{"formula": "AlTaO4", "sg": "C2/m", "case": "(110) surface, 3.6 Å film", "xc": "DFT-PBE", "average nearest-neighbor distance ⟨d_NN⟩ [Å]": 1.858, "slab thickness between the outermost nuclei [Å]": 2.984, "shortest interatomic distance [Å]": 1.825}
{"formula": "hexagonal Co2PBr(11-20) surface", "sg": "P-6m2, no. 187", "case": "slab thickness = 9.8 Å", "xc": "DFT-PBE", "average nearest-neighbor distance ⟨d_NN⟩ [Å]": 2.240, "slab thickness between the outermost nuclei [Å]": 9.752, "shortest interatomic distance [Å]": 2.142}